Calculated properties

* copper in Fm-3m, pair of substitutional ruthenium (replacing copper) and interstitial hydrogen atoms, 108-site supercell, pair separation 1.73 Å, 4 common host neighbors, H coordinated by 5 Cu: DFT-r2SCAN relaxation volume change ΔV_rel on pairing 0.4 Å3, maximum displacement d_max of the host atoms 0.08 Å, partial charge on ruthenium from Bader analysis -0.22 e, shortest Ru-Cu interatomic distance 2.54 Å, off-center displacement of Ru 0.03 Å, partial charge on hydrogen from Bader analysis -0.25 e